Calculated properties

surface-hydroxylated m-ZrO2(-111) (4.5 OH_br/nm²), surface O atom (bonded to H and Zr; accepting an H bond from N; 0.4 Å above the adsorbate-free surface's top heavy atom) beside intact adsorbed (3-aminopropyl)triethoxysilane, coverage 0.75 per nm² / r²SCAN+rVV10 (remark: a bond of the surface opens) / O–H bond length 0.96 angstrom / O–Zr bond length 2.06 angstrom / H-to-acceptor distance in the hydrogen bond received from nitrogen 1.82 angstrom
Ir(111)-(2×2) with 0.25 ML of O in fcc sites, surface O atom (bonded to H and Ir, and to Si of the adsorbate; 1.1 Å above the adsorbate-free surface's top heavy atom) beside reacted SiH2(NMe2)2 (split into C4H12N2Si (on Ir and O), H (on O) and H (on Ir)), coverage 0.98 per nm² / r²SCAN+rVV10 (remark: other products may be lower) / O–H bond length 0.97 angstrom / O–Ir bond length 2.34 angstrom / O(surface)-Si(adsorbate) bond distance 1.70 angstrom